tetragonal Zn$_2$GeSiP$_4$ [I-4], neutral vacancy on the Zn sublattice (VZn) / r²SCAN with the RPA's correction / energy of a vacancy of Zn with the RPA's correction: 3.60 eV
tetragonal Zn$_2$SiO$_4$ [I-42d], neutral vacancy on the Zn sublattice (VZn) / r²SCAN with the RPA's correction / energy of a vacancy of Zn with the RPA's correction: 8.05 eV
zinc-blende ZnTe, neutral vacancy on the Zn sublattice (VZn) / r²SCAN with the RPA's correction / energy of a vacancy of Zn with the RPA's correction: 2.97 eV